DFT results

[r2SCAN+rVV10] Rb3Tm2ScTe6 [C2/m]: formation energy = -1.57 eV/atom
[r2SCAN+rVV10] Ba2Te3 [I41/amd]: states at Fermi level with spin-orbit coupling = 0.63 per eV per atom
[r2SCAN+rVV10] CdS [R3m]: mean Bader basin volume (Cd) = 20.5 Å³, mean Bader basin volume (S) = 29.6 Å³
[DFT (r2SCAN)] ZrTiMn11 [Cm]: shear modulus = 60.8 GPa, Young's modulus = 143 GPa, Poisson ratio = 0.17, density = 6.24 g/cm³, hydrostatic bulk modulus = 72.6 GPa, universal anisotropy index = 0.29
[DFT (r2SCAN)] Mg2Ag3In [C2/c]: interband ε2 (3 eV) = 7.4, interband ε2 (5 eV) = 2.1
[DFT (r2SCAN)] Ti6Rh7Al16 [Fm-3m]: nearest neighbours (Rh–Al) = 2.46 Å, nearest neighbours (Ti–Al) = 2.72 Å
[DFT (r2SCAN)] Tc2P3 [C2/m]: bulk modulus = 195 GPa
[r2SCAN+U] TlNpNbO6 [P-31c]: mean Bader basin volume (Tl) = 31.6 Å³, mean Bader basin volume (Np) = 14.5 Å³, mean Bader basin volume (Nb) = 9.3 Å³, mean Bader basin volume (O) = 16.6 Å³
[DFT (r2SCAN)] CaVO(AsO4) [P21]: energy above hull = 111 meV/atom, cohesive energy = 5.34 eV/atom, density = 4.15 g/cm³
[DFT (r2SCAN)] Zr3Ir2Zn [P4/mmm]: interband ε2 (3 eV) = 11, interband ε2 (5 eV) = 12
[hybrid DFT (HSE06)] GeVO4 [Cmmm]: calculated band gap = 2.97 eV
[r2SCAN+rVV10] Co2MnSe6 [C2/m]: formation energy = -0.41 eV/atom